Calculated properties

[r2SCAN+rVV10] bare Si(001)-2×1 surface, reaction SiH3Cl(g) → SiH2Cl* + H* (dissociative adsorption) at the two atoms of one dimer (bare Ge and bare Ge), surface cell area 2.36 nm²: d(Si–Ge) at the TS (bond formed) = 2.62 angstrom, d(H–Ge) at the TS (bond formed) = 1.65 angstrom, R(Si-H) in the transition-state geometry, bond broken = 1.80 angstrom, lower bound on the imaginary mode frequency at the first-order saddle point = 158 cm⁻¹